Simulation summary

Within r²SCAN on r²SCAN+rVV10 geometries, a Cl atom (bonded to Hf; one of 2 alike) of intact adsorbed HfCl4 on bare CoSi2(111), ending in a Si-Co-Si trilayer (coverage 0.91 per nm²) (remark: at best metastable, as a reacted form is lower) is found to have a Cl Bader charge (ground state) of -0.61 e, a Bader charge of Cl with the core hole (hole charge included) of 0.04 e, a gain in QTAIM electron population of the adsorbate due to the core hole (exaggerates the charge transfer) of 0.56 and a range of initial-state Cl 2p3/2 core-level shifts among like atoms (max − min) of 0.31 eV.
Within r2SCAN, a Ga atom (bonded to 4 O; 3.44 Å from the defect) at an O vacancy holding one H (charge +1; as H on metal; the missing O was bonded to 1 In and 2 Ga; nearest metals Ga at 1.8 Å, In at 2.2 Å, Ga at 2.3 Å, Ga at 3.4 Å and Ga at 3.7 Å) in amorphous In-Ga mixed oxide with a molar In-to-Ga ratio of 1:5 (remark: such values missed their lab check; a learned potential made the glass) is found to have a ⁷¹Ga QCC (C_Q) of 15.8 MHz and an electric-field-gradient (EFG) asymmetry η of 0.42.
The etch step *CuCl + *Cl → CuCl2(g) (the Cu is an adatom, and takes Cl from the terrace) on Cu(111) with 4.6 Cl/nm² on the terrace (0.88 nm² surface cell) was studied in r²SCAN+rVV10 (remark: not checked against measurements), where its energy change of the surface reaction up to the adsorbed products, without desorption equals -0.32 eV.
Within PBEsol, Ti on Al's site in theta-CuAl2 [I4/mcm] (remark: not checked against measurements) is found to have a relaxation volume ΔV_rel of -0.7 Å3, a rate of change of formation energy with (001) in-plane biaxial tensile strain of 13 meV/% and a strain coefficient of the formation energy for uniaxial stress along [100], tension positive of 4 meV/%.
Within transition-state theory on r²SCAN+rVV10, (diisopropylamino)silane adsorbed on a full inhibitor layer of (dimethylamino)trimethylsilane (bound by SiMe3(NMe2) → SiC5H14N* + ½ H2; 2.0 per nm²) on clean Mo(110) surface (1.54 nm² supercell, gas pressure 10 Pa) (remark: not checked against measurements; its electronic state is in doubt; with estimated vibrations) is found to have a log10 of the equilibrium fractional coverage by the intact molecule at 250 °C, ignoring reactions of -10.5.
polar orthorhombic (Pca21) ZrO2 with Sm on 18.8% of the cation sites and compensating vacancies on 4.69% of the O sites (stress-free, one quasi-random Zr26Sm6O61 cell, single domain, axis 1 the long one and 3 along the polarization as counted from fluorite) was studied in r2SCAN (remark: not checked against measurements; the polar phase is strongly distorted), where its C11 equals 291 GPa, its C22 equals 361 GPa, its C33 equals 358 GPa, its C23 equals 127 GPa, its C13 equals 90 GPa and its C12 equals 114 GPa.
atomic O adsorbed on Ge(100)-(2×1), with one SH and one H on each dimer, and every SH on the same side of the row (coverage 0.78 per nm²) was studied in rev-vdW-DF2//r²SCAN+rVV10 (remark: not checked against measurements; a bond of the surface opens), where its binding energy to the surface (negative if bound) equals -5.54 eV and its adsorption energy with respect to 1/2 O2(g) equals -2.46 eV.
Within HSE06, a vacancy on the N sublattice complexed with N-site S in β-Si3N4 [P63/m, No. 176] (at the lowest point of the migration energy curve) (remark: a rival form or path lies close; not checked against measurements) is found to have a relaxation volume in charge state +2 with the Fermi level at the valence band maximum of 9.8 Å3 and an Ω_rel for q = +2 with EF at the conduction-band minimum of 14.2 Å3.
An O atom (bonded to 3 In; 3.36 Å from the defect) at an O vacancy holding one H (charge -1; as H on metal; the missing O was bonded to 4 In; nearest metals Ga at 1.6 Å, In at 2.2 Å, In at 2.3 Å, In at 2.6 Å and In at 3.7 Å) in amorphous In-Ga mixed oxide with a molar In-to-Ga ratio of 3:1 was studied in HSE06 on r²SCAN geometries (remark: such values missed their lab check; a learned potential made the glass; it may ionize in a larger cell; metals trap two of the electrons, and in HSE06 such forms are almost never as stable as charge +1), where its NQCC C_Q for ¹⁷O equals 4.14 MHz.
Within CCSD(T)//PBE0-D3(BJ), the gas-phase reaction Y(NEt2)3 + H2O → Y(NEt2)2(OH) + HNEt2 (remark: not checked against measurements) is found to have a heat of reaction at 298 K (ΔH, negative if exothermic) of -62.0 kJ mol⁻¹.
MoCl4 on Si-terminated Mo5Si3(110) was studied in detailed balance with unit sticking on RPBE//rev-vdW-DF2 (remark: the same calculation in rev-vdW-DF2 missed its lab check on binding energies; a bond is so stretched that an adsorbate may be little more than its pieces; some starts fell apart, so it may be short-lived), where its log10 of the thermal desorption rate constant k_des in s⁻¹ at 200 °C equals 0.8, its log10 of the thermal desorption rate constant k_des in s⁻¹ at 300 °C equals 3.9 and its log10 of the thermal desorption rate constant k_des in s⁻¹ at 400 °C equals 6.0.
chlorine incorporated in place of oxygen in an amorphous oxide of In, Ga and Zn in the atomic ratio 3:2:1 (on O site, pre-defect bond distances to Ga/In/In = 1.84/2.08/2.11 Å) was studied in DD-PBE0 (remark: a learned potential made the glass; not checked against measurements; one site in one model; the ion has left its site, so it's more like an interstitial near a neutral vacancy), where its (1−/1+) charge transition level below the CBM equals -0.79 eV.
Within r²SCAN+rVV10, the reaction [C5H7O2]* + Ru(tmm)(CO)3 → [C5H7O2]Ru(tmm)(CO)2* + CO (Ru(tmm)(CO)3 = tricarbonyl(trimethylenemethane)ruthenium) at a full inhibitor layer of acetylacetone (enol) (bound by Hacac + OH* → C5H7O2* + H2O; 3.6 per nm²) on amorphous Al2O3 with 7.2 OH per nm² (1.11 nm² cell) (remark: not checked against measurements; an unconfirmed saddle; one patch of a glass that a learned potential made; the slab has a lower form) is found to have an energy of the transition state with respect to the separated reactants of 1.29 eV and a ΔE‡ (from the adsorbed state) of 1.86 eV.
Within ωB97M-V//ωB97X-D3(BJ), the gas-phase dissociation NbF5(CO)⁺ (rearranged) → NbF5⁺ + CO (remark: not checked against measurements) is found to have a reaction energy for dissociation at 0 K of 1.68 eV.
An O atom (neighbours Zn at 2.02 Å (which has 5 O), In at 2.15 Å (6 O), In at 2.22 Å (6 O), In at 2.22 Å (6 O); 2.43 Å from the defect) at interstitial H (charge 0; as H on metal; nearest metals Zn at 1.7 Å, In at 2.7 Å, In at 2.9 Å, Zn at 2.9 Å and In at 3.5 Å) in amorphous In-Ga-Zn oxide (In:Ga:Zn = 5:1:3) was studied in r2SCAN (remark: a learned potential made the glass; the structure isn't a minimum in HSE06; this form is never the stable one in HSE06), where its ¹⁷O isotropic hfcc equals -44.1 MHz, its smallest-magnitude principal value of the ¹⁷O hyperfine tensor equals -25.3 MHz, its intermediate-magnitude principal value of the ¹⁷O hyperfine tensor equals -25.6 MHz and its principal ¹⁷O hyperfine coupling constant of largest magnitude equals -81.4 MHz.
Within r2SCAN, Pd5AgP [P4/mmm, No. 123] (remark: not checked against measurements) is found to have a (ħω_p,a)² of 25.5 eV² and a square of the intraband plasma energy along the c axis of 23.1 eV².
Within RPBE//rev-vdW-DF2, the reaction CH3NC(CH3)NC* + O* → CH2NC(CH3)NC* + OH* on the Rh(111) surface (remark: not checked against measurements) is found to have a reaction energy with each species adsorbed separately of 0.28 eV.
Within r²SCAN+rVV10, a Ge dangling bond (backed by three Ge) near the interface of HfO2 on Ge(001) (0.7 Å into the Ge from interface 2, the lower (001) face of Ge against HfO2, total charge 0, reaction: Ge• + H2 → Ge-H + H) (remark: one path at one site in one model; the released atom ends up bonded, not free; an end point may not be fully relaxed; more than one step, with one saddle converged; not checked against measurements) is found to have an activation barrier in the forward direction of 0.87 eV.
Interstitial Cr in β-MoSi2 [P6222] was studied in r2SCAN (remark: may be far off, from a poor partition), where its Bader charge of the Cr atom in charge state +2 equals -0.53 e and its Bader charge of the Cr atom in charge state +1 equals -0.58 e.
the gas-phase ion-pair formation e⁻ + AuMe3(PMe3) → AuMe3⁻ + PMe3⁺ + e⁻ was studied in B2GP-PLYP-D3(BJ)//ωB97X-D3(BJ) (remark: not checked against measurements), where its 0 K thermochemical limit for the reaction equals 8.44 eV.
Within r2SCAN, an O atom (bonded to 2 In and 2 Zn; 3.27 Å from the defect) at an O vacancy (charge +2; the missing O was bonded to 2 In, 1 Ga and 1 Zn; nearest metals Ga at 2.1 Å, In at 2.4 Å, Zn at 2.6 Å, In at 2.8 Å and Zn at 3.2 Å) in amorphous InGaZnO4 (a-InGaZnO4) (remark: such values missed their lab check; a learned potential made the glass; includes a lasting rearrangement of the glass) is found to have a NQCC C_Q for ¹⁷O of 2.13 MHz and an electric-field-gradient (EFG) asymmetry η of 0.73.
AlMe3 adsorbed on amorphous HfO2 with 6.7 OH per nm² (coverage 0.84 per nm², intact) was studied in r²SCAN+rVV10 (remark: not checked against measurements; one small patch, and a learned potential made the glass; counts from the monomer, though the vapour can be largely dimers; a bond of the surface opens), where its binding energy to the surface (negative if bound) equals -1.72 eV.
a zero-bias (short-circuit) wurtzite AlN(0001) capacitor with two SrO-terminated SrRuO3(001) contacts (8-cation-layer film, SrRuO3 (cubic perovskite) strained to the film lattice, abrupt monodomain model) was studied in spin-polarized r²SCAN+rVV10 on geometries relaxed without spin (remark: the same calculation in r2SCAN+rVV10 missed its lab check; an electrode reconstructed; carriers spilled into the film in r2SCAN+rVV10, so barriers and fields reflect a pinned band edge, not the interface; includes any change in the interface's bonding), where its change in electron barrier height on polarisation reversal (pointing away from the electrode minus towards it) equals 5.08 eV.
Within r2SCAN, zinc-blende BP [F-43m] is found to have a nearest-neighbor B–P distance (4 P atoms) of 1.96 Å and a k_stretch(B–P) for the 4 nearest P atoms of 9.3 eV/Å².